formula, case, functional, length of the O–H bond to the most positive H atom [Å], zero-point vibrational energy [kJ/mol], coordination number of niobium
uncharged aqueous species [NbF₄(OH)(H₂O)], "geometry: distorted octahedral, multiplicity: 1", B3LYP-D4/C-PCM with no outer waters, 0.969, 117.3, 6